First-principles data

unpassivated GaSb(110) surface, etch step NF3(g) → F (on 1 Ga) + NF2 (on 1 Sb) (NF3 breaking its N-F bond), 1.58 nm² cell by r2SCAN+rVV10 -> F-N distance at the transition state (a bond that the reaction breaks) 1.58 Å, lower bound on the transition state's imaginary frequency 312 cm-1